## ordered LiGa0.8Al2.2O2N2 (space group Pmc21)
G0W0 from r²SCAN, before the exciton results
calculated QP gap Eg (G₀W₀, no e–h interaction): 5.93 eV

## CuBe2P2N5 (space group Cmc21)
r²SCAN results
ion-clamped dielectric constant (r²SCAN): 5.06